With AM05, we obtain for Ti₂GaN MAX phase a formation energy of -1.30 eV/atom.